First-principles data

reactant complex of the gas-phase ligand exchange SiHCl3 + Al(N(CH3)2)3 → SiHCl2N(CH3)2 + Al(N(CH3)2)2Cl, multiplicity: singlet by ωB97M-V//ωB97X-D3(BJ) (remark: not checked against measurements) => ΔH(298 K) relative to separated reactants -33.8 kJ mol⁻¹
the reactant complex of the gas-phase ligand exchange MoH2Cp2 + Al(CH3)2Cl → MoHCp2Cl + AlH(CH3)2, singlet by ωB97M-V//ωB97X-D3(BJ) (remark: not checked against measurements) => ΔH(298 K) relative to separated reactants -89.2 kJ mol⁻¹
the reactant complex of the gas-phase abstraction Ta(CH3)3Cl2 + H → Ta(CH3)3Cl + HCl, doublet by PBE0-D3(BJ)//ωB97X-D3(BJ) (remark: not checked against measurements; strong spin-orbit coupling is left out) => ΔH(298 K) relative to separated reactants -6.5 kJ mol⁻¹
an intermediate of the gas-phase ligand exchange BCl3 + AlH(CH3)2 → BHCl2 + Al(CH3)2Cl, singlet, with both the old and the new bonds by PBE0-D3(BJ)//ωB97X-D3(BJ) (remark: not checked against measurements) => ΔH(298 K) relative to separated reactants -122.8 kJ mol⁻¹
ligand-exchange intermediate for IrF6(g) + SiCl4(g) → IrClF5(g) + SiCl3F(g), quartet, whose only reacting bonds are the old Ir-F and the new Si-F by ωB97M-V//ωB97X-D3(BJ) (remark: not checked against measurements; strong spin-orbit coupling is left out) => ΔH(298 K) relative to separated reactants 27.1 kJ mol⁻¹
intermediate of the gas-phase ligand exchange HfCl4 + Al(N(CH3)2)3 → Hf(N(CH3)2)Cl3 + Al(N(CH3)2)2Cl, total spin 0, having both the existing and the new bonds by PW6B95-D3(BJ)//ωB97X-D3(BJ) (remark: not checked against measurements) => ΔH(298 K) relative to separated reactants -200.9 kJ mol⁻¹
reactant complex for gas-phase abstraction from TaF5 by atomic hydrogen to give TaF4 and HF, spin doublet by ωB97M-V//ωB97X-D3(BJ) (remark: not checked against measurements; strong spin-orbit coupling is left out) => ΔH(298 K) relative to separated reactants 0.8 kJ mol⁻¹
reactant complex of the gas-phase ligand exchange Si(CH3)3(N(CH3)2) + AlCl3 → SiCl(CH3)3 + Al(N(CH3)2)Cl2, multiplicity: singlet by r²SCAN-D4//ωB97X-D3(BJ) (remark: not checked against measurements) => ΔH(298 K) relative to separated reactants -165.5 kJ mol⁻¹
gas-phase adduct of NbCl5 with HCOOH preceding protonolysis to Nb(HCOO)Cl4 and HCl, multiplicity: singlet by ωB97M-V//ωB97X-D3(BJ) (remark: not checked against measurements) => ΔH(298 K) relative to separated reactants -77.8 kJ mol⁻¹
reactant complex of the gas-phase ligand exchange CuCl + Al(N(CH3)2)3 → Cu(N(CH3)2) + Al(N(CH3)2)2Cl, multiplicity: singlet by PBE0-D3(BJ)//ωB97X-D3(BJ) (remark: not checked against measurements) => ΔH(298 K) relative to separated reactants -170.5 kJ mol⁻¹
the reactant complex of the gas-phase abstraction Zn(C2H5)2 + H → Zn(C2H4)(C2H5) + H2, doublet by PW6B95-D3(BJ)//ωB97X-D3(BJ) (remark: not checked against measurements) => ΔH(298 K) relative to separated reactants -73.0 kJ mol⁻¹
intermediate in the Ir(SiH3)Cl2 + HCl channel of the gas-phase IrCl3 + SiH4 reaction, triplet, whose only reacting bonds are the old Ir-Cl and the new Ir-Si by r²SCAN-D4//ωB97X-D3(BJ) (remark: not checked against measurements; strong spin-orbit coupling is left out) => ΔH(298 K) relative to separated reactants -112.4 kJ mol⁻¹
product complex of the gas-phase oxygen transfer Ir(MeCp) + N2O → IrO(MeCp) + N2, triplet state by r²SCAN-D4//ωB97X-D3(BJ) (remark: not checked against measurements; strong spin-orbit coupling is left out) => ΔH(298 K) relative to separated reactants -368.5 kJ mol⁻¹
the reactant complex of the gas-phase reaction HfCp2Cl2 + SiH(NH2)3 → HfHCp2Cl + SiCl(NH2)3, singlet; second reactant: a molecular model of a hydride on nitride; surface modeled: silicon nitride by ωB97M-V//ωB97X-D3(BJ) (remark: not checked against measurements) => ΔH(298 K) relative to separated reactants -27.8 kJ mol⁻¹
the product complex of the gas-phase silylation Nb(CH3O)5 + SiH4 → Nb(CH3O)4(SiH3) + CH3OH, singlet by r²SCAN-D4//ωB97X-D3(BJ) (remark: not checked against measurements) => ΔH(298 K) relative to separated reactants 75.8 kJ mol⁻¹
product complex for the gas-phase ligand-exchange reaction RuOF4 + AlCl3 → RuOClF3 + AlCl2F, multiplicity: singlet by r²SCAN-D4//ωB97X-D3(BJ) (remark: not checked against measurements) => ΔH(298 K) relative to separated reactants -169.3 kJ mol⁻¹
reactant complex of the gas-phase abstraction Ta((CH3)3CN)(N(CH3)2)3 + H → Ta((CH3)3CN)(CH3NCH2)(N(CH3)2)2 + H2, spin doublet by PW6B95-D3(BJ)//ωB97X-D3(BJ) (remark: not checked against measurements) => ΔH(298 K) relative to separated reactants -42.2 kJ mol⁻¹
post-reaction complex of the abstraction TaCl5 + CH3 → TaCl4 + CH3Cl in the gas phase, spin doublet by ωB97M-V//ωB97X-D3(BJ) (remark: not checked against measurements; strong spin-orbit coupling is left out) => ΔH(298 K) relative to separated reactants -48.8 kJ mol⁻¹
reactant complex for gas-phase oxidative addition of CH4 to RhCl(CO) to give RhH(CH3)Cl(CO), triplet state by ωB97M-V//ωB97X-D3(BJ) (remark: not checked against measurements; a structure keeps a stray imaginary mode) => ΔH(298 K) relative to separated reactants -10.7 kJ mol⁻¹
reactant complex (RC) for the ligand-exchange reaction NbCl5 + Al(C2H5)3 → Nb(C2H5)Cl4 + Al(C2H5)2Cl in the gas phase, multiplicity: singlet by ωB97M-V//ωB97X-D3(BJ) (remark: not checked against measurements) => ΔH(298 K) relative to separated reactants -37.4 kJ mol⁻¹
an intermediate of the gas-phase ligand exchange NbCl5 + Al(C2H5)3 → Nb(C2H5)Cl4 + Al(C2H5)2Cl, singlet, with both the old and the new bonds by ωB97M-V//ωB97X-D3(BJ) (remark: not checked against measurements) => ΔH(298 K) relative to separated reactants -83.0 kJ mol⁻¹
the reactant complex of the gas-phase oxidative addition Ir(Me-amd)(CO) + HCl → IrH(Me-amd)Cl(CO), singlet; Me-amd: N,N'-dimethylacetamidinate by PBE0-D3(BJ)//ωB97X-D3(BJ) (remark: not checked against measurements) => ΔH(298 K) relative to separated reactants -88.6 kJ mol⁻¹
reactant complex (RC) for the ligand-exchange reaction RhCl(CO)2 + AlH3 → RhH(CO)2 + AlH2Cl in the gas phase, multiplicity: singlet by PW6B95-D3(BJ)//ωB97X-D3(BJ) (remark: not checked against measurements) => ΔH(298 K) relative to separated reactants -149.1 kJ mol⁻¹
the reactant complex of the gas-phase oxygen transfer Ni(CO)3 + N2O → NiO(CO)3 + N2, singlet by PW6B95-D3(BJ)//ωB97X-D3(BJ) (remark: not checked against measurements) => ΔH(298 K) relative to separated reactants -11.7 kJ mol⁻¹